monoclinic hafnium oxide (space group P21/c), vacancy–vacancy complex (VO–VO) by DFT-r2SCAN → transition level above valence band (-2/-3) 4.73 eV
monoclinic NdCuS2 (space group P21/c), Mg incorporated on the Nd sublattice (MgNd), growth conditions giving the lowest defect formation energy by r²SCAN with HSE06 band edges → formation energy with Fermi level at valence band top (charge +1) 1.49 eV, formation energy with Fermi level at valence band top (charge -1) 1.83 eV
monoclinic Y2CoRuO6 (space group P21/c), (010) facet, top layer a half-occupied layer of O, then a half-occupied layer of O and Y by r²SCAN+U → moment within spheres of topmost atoms (Co) 2.39 μB, moment within spheres of topmost atoms (Ru) 0.90 μB
trigonal Ca3Cu2Zn2As4 (space group P-3m1), vacancy on the As sublattice (VAs), 2d (1/3, 2/3, z) with z = 0.39, growth limit where the defect's ΔHf is lowest by r²SCAN with HSE06 band edges (remark: further charges may be stable) → formation energy with Fermi level at valence band top (charge +1) 2.13 eV, formation energy with Fermi level at valence band top (charge 0) 2.34 eV, formation energy with Fermi level at valence band top (charge -1) 2.74 eV
monoclinic Gd5V2O12 (space group C2), (100) facet, top layer 2 Gd, then 4 O by r²SCAN+U → surface energy 1.48 J/m²
orthorhombic CuAuIn2S4 (space group Fmm2), Mg incorporated on the Cu sublattice (MgCu) by DFT-HSE06 → transition level above valence band (+1/0) 1.73 eV, transition level below conduction band (+1/0) 0.02 eV
monoclinic Hf2Ta2C3 (space group C2/m), (001) facet, top layer Hf, then C by DFT-r2SCAN → outer atoms move out from slab middle (Hf) -0.12 Å
hexagonal BaSnSi3O9 (space group P-6c2), vacancy-mediated Ba self-diffusion, ion charge: 2, path: the easiest that leads in all three directions by r²SCAN on a learned potential's paths → migration barrier in all three directions 3.23 eV
Ge0.927C0.073 (space group Fd-3m), statistically disordered mixed crystal by DFT-r2SCAN → mixing energy 163.1 meV/atom, interaction parameter 2.419 eV per shared site, density 5.37 g/cm³, volume above Vegard's law 0.4 %
orthorhombic Nb3AlC (space group Cmcm), (010) facet, top layer Al, then 2 Nb by DFT-r2SCAN → tensile surface stress averaged over directions 1.5 N/m
orthorhombic BaNb8O14 (space group Pbam), (110) facet, top layer a half-occupied layer of Ba2O2, then Nb by DFT-r2SCAN → mean surface energy 1.32 J/m², mean tensile surface stress averaged over directions -0.4 N/m
trigonal TiTeSe (space group P3m1) by r²SCAN+rVV10 → formation energy -1.08 eV per atom
titanite-type CaAlSiO4F, Ce incorporated on the Ca sublattice (CeCa) by r²SCAN with HSE06 band edges → emission width at 300 K (electron capture at charge +2) 0.72 eV
triclinic C2H4CdN8O2 (space group P-1), self-trapped electron polaron by r²SCAN+rVV10 (remark: the carrier may be free) → trapping energy 0.60 eV, level below conduction band 1.39 eV, distortion energy 0.79 eV
cubic CdSc2Se4 (space group Fd-3m), F incorporated on the Se sublattice (FSe) by DFT-HSE06 → transition level above valence band (+1/0) 1.34 eV, transition level below conduction band (+1/0) 0.01 eV
monoclinic Ca6Ag3Ge5 (space group Cm), (20-1) facet, top layer Ca, then CaGe, Ca and Ge by DFT-r2SCAN → work function 2.62 eV